DFT results

hexagonal Pt3Ti2Zr3 in No. 193, neutral Zr_i, 32 atoms/cell | r2SCAN+D3(BJ)-ATM | density of states within about 0.4 eV of the Fermi energy: 0.938 states/eV per atom
monoclinic ordered Sn0.125Ge0.75Si0.125 in No. 8, neutral Va_Ge (site 6 of 6), 32-atom cell, chemical potentials of the pure elements | r2SCAN+rVV10 | defect formation energy: 2.6 eV
monoclinic HfGe3O8 in No. 10, neutral Va_Hf, 48 atoms/cell | PBEsol (remark: doubtful: the moment doesn't fit the electron count, so bands are partly filled on this k-mesh) | M_tot per cell: 2.666 μB | maximum spin magnetic moment on a single atom: 0.402 μB
NiCu4Al2 in Cm, (010) surface, 5.4 Å film | HSE06 (remark: doubtful: it includes the strain energy of another functional's geometry) | surface formation energy: 1.6 J/m^2
(100)-oriented monoclinic Ru2Si surface in No. 12, film 4.9 angstroms in thickness | HSE06 (remark: doubtful: it includes the strain energy of another functional's geometry) | surface formation energy: 3.0 J/m^2
(110)-oriented monoclinic Nb2Ca2O7 surface in No. 12, film 5.5 angstroms in thickness | PBEsol | ionization energy: 6.9 eV
cubic ZnAu7 in No. 225, Ga_Zn, 1 out of 4 | MACE-MPA-0 (machine-learned potential) | substitution energy E_sub: 0.1 eV
tetragonal ordered Mg7In0.5Ga0.5 in No. 123 | PBEsol (remark: doubtful) | density of states within about 0.4 eV of the Fermi energy: 0.385 states/eV per atom
Sb4STe5, sheet | PBEsol | ionization energy: 4.8 eV
triclinic PVS4 in No. 2, neutral S_i, 36-atom cell, chemical potentials of the pure elements | rVV10 (remark: doubtful) | defect formation energy: 0.9 eV
Cr2MoVO6 in R3, Bi substituting for Cr (site 2 of 2), 1 in 8 | PBEsol | density of states within about 0.4 eV of the Fermi energy: 0.358 states/eV per atom | spin polarization around the Fermi energy: -61.01 % | M_tot per cell: 1.002 μB | maximum spin magnetic moment on a single atom: 2.000 μB
Zr6N6Te2S in P-31m | mBEEF | density of states within about 0.4 eV of the Fermi energy: 0.043 states/eV per atom
(010)-oriented monoclinic Ti3Hf2Ge4 surface in No. 14, film 6.8 angstroms in thickness | r2SCAN+SOC | WF: 3.4 eV
(101)-oriented tetragonal In2MgSe4 surface in No. 121, film 15.5 angstroms in thickness | r2SCAN | conduction band minimum below the vacuum level: 4.8 eV
rhombohedral In3Te4 in No. 166, Au_In (site 2 of 2), 1 out of 12 | r2SCAN+D3(BJ) | substitution energy E_sub: 1.4 eV
orthorhombic Cu2AgPS4 in No. 31, Mo_P, 1 out of 4 | LDA (remark: doubtful: it includes the strain energy of another functional's geometry) | substitution energy E_sub: 0.1 eV